[HSE06-D3(BJ)//r2SCAN+rVV10] 2×1-reconstructed Si(100) with each dimer atom terminated by one H, reaction Si-H* + VOCl3 → Si-VOCl2* + HCl (ligand exchange on a hydrogen-ended surface), in-plane supercell area 1.18 nm² (remark: not checked against measurements): adsorption energy before reaction (negative if bound) = -0.53 eV, ΔE_rxn from the separated reactants to the separated products = 0.28 eV, reaction energy to the adsorbed product state, referenced to the separated reactants, before desorption = 0.52 eV
[PBEsol + Kubo-Greenwood] Zr4Al3 (P6/mmm), randomly located zirconium vacancy defects (V_Zr), 6.2 defects per 100 total sites or 11% of Zr sites, initial moments parallel, no phonons, isotropic average, spin-up and spin-down conductivities summed (remark: spin mixing could raise it; many defects may have changed form on relaxing; relaxed without spin): residual resistivity ρ_0 = 122 μΩ cm, residual resistivity per unit defect concentration = 20 μΩ cm per % of sites
[optB88-vdW//rev-vdW-DF2] reaction Co(CO)2* → Co(CO)* + CO* on Al/Co-terminated CoAl(110) precovered with 5.5 AlCl per nm², slab cell with a surface area of 0.91 nm² (remark: this method puts whole depositions too far uphill; the layer rearranges into a higher form than its reference, and a lower one may exist): ΔE of reaction with adsorbates at infinite separation = -0.28 eV
[HSE06] monoclinic zirconia, Ca_{Zr}–Cl_{O}, charge -2, spin 1/2, on the O site with 3 Zr at a mean 2.09 Å, about C1 symmetry, nucleus: Zr with 6 O at 2.05 to 2.29 Å and 1 Cl at 2.47 Å, with the most spin (remark: not checked against measurements): e²qQ/h (⁹¹Zr) = 29.1 MHz, asymmetry of the EFG tensor = 0.89
[r2SCAN] niobium carbide (Fm-3m), Ir diffusion by exchange with a vacancy, substituting for C, as a complex with a vacant C site: Bader charge on Ir in the most stable configuration = -1.40 e, magnetic moment of the iridium atom in the minimum-energy configuration = 0 μB, defect-induced volume change upon relaxation, lowest-energy state = 13.9 Å^3, d_min(Ir-Nb) in the lowest-energy configuration = 2.45 Å
[r2SCAN+rVV10] a-Ta2O5, reaction Ta-O + H2S → Ta-SH + H-O of one molecule with one Ta-O bond, at a typical Ta–O–Ta linkage of 167°, breaking bond 2.02 Å, target Ta bonded to 6 O, leaving O to 2 Ta (remark: not checked against measurements; a learned potential made the glass; other bonds change too; the search is unsure in glasses with a metal): pre-reactive complex energy relative to the separated reactants (free molecule and empty glass) = 0.94 eV
[ωB97M-V/C-PCM//B3LYP-D4] Si–Si bond rupture in aqueous medium with HF2⁻ as the etching species (silicon represented by the cluster Si(SiH3)F2–SiH3), 1 supplementary explicit water, [etchant] 1 mol/L, associative route offered as an alternative to the lowest one found (remark: this method missed its lab check; rough, as a constrained structure stands in for a saddle; with so few waters the barrier may be far off): maximum Gibbs energy rise from the reactants or any minimum to a later transition state at 25 °C = 62.1 kJ/mol
[LC-ωPBE-D3(BJ)/SMD//B3LYP-D4] Al–O bond cleavage in AlF2(H2O)-OAl(OH)2(H2O) (a cluster model of Al2O3) by HF in aqueous solution, pathway with the entering group first bound to the metal, at 1 M etchant with 3 more explicit waters (remark: this method missed its lab check; the change with temperature is unreliable; the metal has fewer neighbors than in many solids, so may react far more easily than its film; the metal may hold too few waters; ωB97M-V's barriers on metals are below measured ones; forms with a further bridge, which can be much lower, were left out): log10 of the Eyring rate constant per bond (s⁻¹) at 80 °C and 1 M etchant = 7.4
[r2SCAN+rVV10 on rescaled rev-vdW-DF2 geometries] Si-terminated hexagonal MoSi2(10-11) with subsurface interstitial F, fluorine overlayer of 9.8 atoms/nm² (7 per cell), most loosely bound atom at its most stable interstitial site within a depth of 2.15 Å, others left adsorbed (remark: the same calculation in rev-vdW-DF2 missed its lab check on pure metals; a whole plane shifted sideways, so it may depend on the slab's size; reference state: metastable, as a structure with a displaced host atom lies lower): energy referenced to fluorine adsorbed on the surface = 4.18 eV
[r2SCAN] interstitial Re in amorphous ZrB2, atom relaxed after insertion at the largest voids, unweighted mean over sites (remark: a learned potential made the glass): Bader charge of Re at its equilibrium site = -0.23 e, Re Bader volume at the local minimum = 17.8 Å^3, μ(Re) at the equilibrium site = 0 μB, nearest-neighbour distance from Re at its equilibrium position = 2.15 Å
[HSE06] near-interface In_Si–H complex in SiO2/Si(001) model 3, in the silicon, 3.4 Å away from interface 1 (remark: one site in one model; not checked against measurements): energy gain on capture of a free H atom (positive if bound) without change of the charge state 0 = 2.51 eV, binding energy relative to an isolated H atom with the Fermi level at the Si valence band maximum (positive = bound) = 2.51 eV, dissociation energy to release a free H atom with the Fermi level at midgap of Si (positive if bound) = 2.05 eV, hydrogen binding energy referenced to the free atom for a Fermi level at the silicon conduction band edge (positive when bound) = 1.49 eV
[r2SCAN+rVV10] amorphous SiO2 surface model (OH coverage = 4.1 nm⁻²), band of the Si-O stretch of OH bonded to Si (mixed with the motion of the slab's own bonds; the lower in wavenumber of 2 such; 4 modes per cell) at the reacting site before the step O-H* + SiMe3(NEt2) → O-SiMe2(NEt2)* + CH4, 1.5 nm² per periodic cell (remark: such values missed their lab check in r2SCAN+rVV10; one small patch, and a learned potential made the glass): intensity-weighted average harmonic wavenumber = 964 cm^-1, harmonic frequency ω of the deuterated analog (D for H) = 918 cm^-1
[r2SCAN] cubic yttrium oxide (Ia-3), Sb_{Y} defect, on Y bonded to 6 O at 2.28 Å on average, magnetization 0 μB per cell at charge 0 and 1 μB per cell at charge -1, not the lowest-energy form at charge 0 (remark: one charge is never the lowest (negative U)): ΔQ in the one-dimensional configuration coordinate diagram (0/-1) = 6.05 amu^½ Å, max. atomic displacement, 0/-1 = 0.62 Å
[HSE06 at r2SCAN's lattice] cubic indium oxide, N_{O}–Ti_{In}, charge +3, C1 symmetry, local vibrational mode: the highest of 2 found about its light atoms, mainly a stretch of O-N (remark: its lab check passed, but had no case like this): ν_harm = 1166 cm^-1
[HSE06 ΔSCF on r2SCAN+rVV10 geometries] amorphous Si3N4 with 4.3 NH2 and 4.3 NH per nm², C atom (in a molecule with no bond to the surface; bonded to 2 H, O and C) of intact adsorbed EtOH, coverage 0.86 per nm² (remark: its lab check passed, but had no case like this; one small patch, and a learned potential made the glass; the surface is metastable, as it has a lower form): BE(C 1s) relative to E_vac of the surface prior to adsorption (single-line experimental calibration) = 290.87 eV
[optB88-vdW//rev-vdW-DF2] reaction Al(CH2CHCH2)(N(CH3)2)* → Al(N(CH3)2)* + CH2CHCH2* on Al-terminated Ni2Al3(10-11) (remark: the same calculation in rev-vdW-DF2 missed its lab check; the barrier may be too low, as DFT didn't follow the whole path): barrier height from the adsorbed reactant to the transition state = 1.02 eV